HSE06 hybrid DFT run on wurtzite ZnS with Mg on 16.7% of the cation sites, stress-free, one quasi-random Zn40Mg8S48 cell (remark: not checked against measurements) finished: longitudinal sound speed along c at open circuit = 5.98 km/s